Simulation summary

Sr3Bi2Se4Te2 (R-3m, no. 166), keeping the Sr3Bi2S4Te2 lattice / SevenNet-l3i5+D3(BJ) (machine-learned potential) / G_H 22.63 GPa / modulus of elasticity (Hill average) 60.60 GPa / C11 90.94 GPa / C12 39.39 GPa / C13 54.71 GPa / C33 86.67 GPa
Nb6FeBi2 (P-62m, no. 189) / MACE-MPA-0 (machine-learned potential) / G_H 50.41 GPa / modulus of elasticity (Hill average) 137.3 GPa / C11 233.1 GPa / C12 153.6 GPa / C13 129.7 GPa / C33 206.8 GPa
Fe5Ru4Si3 (Imm2, no. 44) / SevenNet-0 (machine-learned potential) / G_H 45.71 GPa / modulus of elasticity (Hill average) 128.6 GPa / Poisson's ratio (Hill) 0.406 / polycrystalline longitudinal sound velocity 5.813 km/s / shear sound speed (polycrystalline) 2.310 km/s / Debye temperature from elastic constants 336.6 K
Li4IrO4 (I4/m, no. 87) / r2SCAN (remark: not the ground state) / G_H 27.85 GPa / modulus of elasticity (Hill average) 73.26 GPa / C11 83.42 GPa / C12 43.79 GPa / C13 64.02 GPa / C33 108.0 GPa
HfZrCoSi2 (I-4m2, no. 119) / MACE-MPA-0 (machine-learned potential) / G_H 64.49 GPa / modulus of elasticity (Hill average) 170.5 GPa / C11 209.5 GPa / C12 137.4 GPa / C13 115.6 GPa / C33 286.4 GPa
Gd3Fe3AlGa2 (Amm2) / PET-OMat-S (machine-learned potential) / G_H 28.36 GPa / modulus of elasticity (Hill average) 75.51 GPa / Poisson's ratio (Hill) 0.331 / polycrystalline longitudinal sound velocity 3.795 km/s / shear sound speed (polycrystalline) 1.906 km/s / Debye temperature from elastic constants 238.3 K
MgCdSe2 (R3m) / PBEsol / G_H 15.18 GPa / modulus of elasticity (Hill average) 41.35 GPa / C11 75.33 GPa / C12 40.04 GPa / C13 35.08 GPa
Cs2LiMnH6 (P-3m1, no. 164) / PBEsol / G_H 10.53 GPa / modulus of elasticity (Hill average) 26.41 GPa / C11 35.16 GPa / C12 13.86 GPa / C13 1.08 GPa / C33 59.72 GPa